First-principles data

crystal  symmetry  case  functional  remark  result
HfVGe(001) slab  P4/nmm, no. 129  14.4 Å thin film  LDA  -  work function 3.32 eV
K$_{3}$Au$_{3}$As$_{2}$  R$\bar{3}$m, no. 166  $\mathrm{Mg_{Au}}$ defect, 1 of 12 replaced  TM  doubtful: it includes the strain energy of another functional's geometry  ΔE$_{sub}$ 0.15 eV
Mg$_{2}$V$_{3}$O$_{8}$(100) slab  C2/m, no. 12  4.9 Å thin film  HSE06  -  E$_{vac}$ − E$_{CBM}$ 1.88 eV
Ca$_{2}$RhNiGe$_{2}$  P$\bar{4}$m2, no. 115  $\mathrm{Ag_{Rh}}$ defect, 1 of 4 replaced  r2SCAN  -  ΔE$_{sub}$ 1.29 eV
AlVO$_{4}$ (aluminum orthovanadate)  P2/c, no. 13  $\mathrm{v_{O}}^{0}$ defect (next to 1 Al and 2 V), 24 atoms/cell  PBEsol+DMFT  -  maximum PM-phase persistent d-shell moment 0.967 μ_B; largest instantaneous d-shell magnetic moment 1.580 μ_B
RbKSc$_{2}$As$_{2}$O(100) slab  I4mm, no. 107  8.7 Å thin film  HSE06  -  E$_{vac}$ − E$_{CBM}$ 1.47 eV
LiYPo$_{2}$  R$\bar{3}$m, no. 166  $\mathrm{V_{Y}}^{0}$ defect, 28 atoms/cell  HSE06  doubtful  total spin moment m$_{s}$ of the cell 1 μ_B
CrRuIr$_{6}$  P4/mmm, no. 123  $\mathrm{Ag_{Ir}}$ defect (site 1 of 2), 1 of 24 replaced  r2SCAN  -  lattice parameter along the a axis 5.413 Å; length of lattice vector c 3.830 Å; average distance from the impurity site to the 12 nearest atoms 2.751 Å; change in average atomic volume 0.639 %
Ti$_{12}$ZnGa$_{3}$  P4/mmm, no. 123  $\mathrm{Zn_{Ti}}^{0}$ defect (site 2 of 5), pure-element reservoirs, 32-atom supercell  SOGGA  doubtful: it includes the strain energy of another functional's geometry  energy of formation 0.09 eV
Heusler MnCo$_{2}$Si  -  $\mathrm{In_{Co}}$ defect, with 12.5% indium  LDA  -  electronic DOS in a window of about ±0.4 eV centered on the Fermi energy 0.674 states/eV per atom; spin polarization around the Fermi energy -22.27 %; total spin moment m$_{s}$ of the cell 19.47 μ_B; highest spin magnetic moment among all atomic sites 2.931 μ_B
Zr$_{2}$SnPtS$_{8}$  P$\bar{3}$m1, no. 164  substitutional vanadium impurity at the Pt site, 1 of 4 replaced  r²SCAN+rVV10  -  lattice parameter along the a axis 3.628 Å; length of lattice vector c 22.90 Å; average distance from the impurity site to the 6 nearest atoms 2.429 Å; change in average atomic volume -0.038 %
Fe$_{3}$Al$_{4}$(100) slab  I4/mmm, no. 139  4.5 Å thin film  HISS  doubtful: it includes the strain energy of another functional's geometry  surface energy 1.61 J/m2
CsAcS$_{2}$  R3m, no. 160  -  PBEsol  -  mean atomic volume 33.8 Å^3/atom
Y$_{2}$Au$_{3}$Al$_{4}$Sn  C222, no. 21  $\mathrm{Ga_{Al}}$ defect (site 1 of 3), 1 of 12 replaced  PBEsol  doubtful: it relaxed to a cell whose proportions differ from the given one's by over 8%  ΔE$_{sub}$ 0.30 eV
LuAgSn  P31m, no. 157  $\mathrm{Sb_{Sn}}$ defect (next to 3 Ag and 6 Lu), 1 of 9 replaced  r2SCAN  -  electronic DOS in a window of about ±0.4 eV centered on the Fermi energy 0.224 states/eV per atom
TiTaMoIr(110) slab  F$\bar{4}$3m, no. 216  6.6 Å thin film  BEEF-vdW  -  calculated bandgap 0.00 eV
ilmenite nickel titanium oxide  -  $\mathrm{Ir_{Ti}}$ defect, 1 of 8 replaced  PBEsol  not the ground state  total spin moment m$_{s}$ of the cell 15 μ_B; highest spin magnetic moment among all atomic sites 1.503 μ_B
stannite Cu$_{2}$HgGeS$_{4}$  -  -  PBEsol+D3  -  calculated E$_{LUMO}$ − E$_{HOMO}$ 0.015 eV
perovskite lanthanum titanium trioxide  Pnma, no. 62  $\mathrm{Zr_{Ti}}$ defect, 1 of 8 replaced  HSE06  doubtful: the cells may be in different spin or electronic states, so their differences needn't come from the stated change  electronic DOS in a window of about ±0.4 eV centered on the Fermi energy 0.323 states/eV per atom
InGaNAs(11$\bar{2}$0) slab  R3m, no. 160  7.4 Å thin film  HISS  -  E$_{vac}$ − E$_{CBM}$ 4.30 eV
Mg$_{3}$Si$_{2}$(100) slab  P4$_{3}$2$_{1}$2, no. 96  5.2 Å thin film  MS-PBEl  -  electronic DOS in a window of about ±0.2 eV centered on the Fermi energy 0.219 states/eV per atom
CrB-type strontium monogermanide(001) slab  -  14.5 Å thin film  vdW-DF3-opt2  -  electronic DOS in a window of about ±0.2 eV centered on the Fermi energy 0.261 states/eV per atom
W$_{3}$Se$_{2}$Te$_{4}$  P3m1, no. 156  $\mathrm{As_{Se}}$ defect (site 2 of 2), 1 of 8 replaced  LDA  doubtful: the moment doesn't fit the electron count, so bands are partly filled on this k-mesh  total spin moment m$_{s}$ of the cell 0.500 μ_B; highest spin magnetic moment among all atomic sites 0.101 μ_B
LaZnSi(110) slab  I4$_{1}$md, no. 109  4.5 Å thin film  AM05  -  work function 2.68 eV
SrRu$_{2}$Ge$_{2}$(100) slab  I4/mmm, no. 139  4.3 Å thin film  TASK  -  electronic DOS in a window of about ±0.2 eV centered on the Fermi energy 0.793 states/eV per atom
VW$_{8}$(100) slab  I4/mmm, no. 139  14.1 Å thin film  HISS  -  calculated bandgap 0.00 eV
MgZrPd$_{2}$(110) slab  P4/mmm, no. 123  9.1 Å thin film  r2SCAN  -  electronic DOS in a window of about ±0.2 eV centered on the Fermi energy 0.572 states/eV per atom
Ti$_{6}$PtSn$_{2}$  P$\bar{6}$2m, no. 189  $\mathrm{V_{Sn}}^{0}$ defect, 27 atoms/cell  r2SCAN  -  mean outward relaxation of the nearest neighbours around the defect -0.114 Å; maximum atomic displacement in the host lattice 0.196 Å
Nb$_{2}$CoAl$_{3}$(10$\bar{1}$0) slab  P6$_{3}$/mmc, no. 194  4.4 Å thin film  HSE06  -  magnetic moment per atom 0.16 Bohr magnetons per atom
Sr2AgZn  Amm2  (010) surface, 6.8 Å film  r2SCAN  -  mean NN distance 3.002 Å; vertical distance between the film's topmost and bottommost nuclei 4.487 Å; minimum interatomic distance 2.663 Å
cubic Laves phase NbCo$_{2}$  -  $\mathrm{Bi_{Nb}}$ defect, 1 of 8 replaced  rSCAN  -  electronic DOS in a window of about ±0.4 eV centered on the Fermi energy 1.378 states/eV per atom
ordered Ga$_{0.5}$Al$_{0.5}$As$_{0.5}$Sb$_{0.5}$  P3m1, no. 156  $\mathrm{Bi_{Sb}}$ defect (next to 4 Ga), 1 of 9 replaced  PBE0  doubtful  calculated max. energy gap near E$_{F}$ 0.957 eV